DFT results

rhombohedral La3PdO6 (No. 148) by DFT-r2SCAN -> formation energy -2.85 eV per atom
hexagonal La6NiGe2 (No. 189) by DFT-r2SCAN -> bulk modulus 52 GPa